Zn at the Σ3 (111)[1-10] symmetric tilt grain boundary in bcc Mo (one solute atom per 0.69 nm²) was studied in r2SCAN meta-GGA (remark: not checked against measurements), where its E(solute at its most stable site on either fracture surface) − E(solute on a substitutional site in bulk Mo) equals -1.39 eV.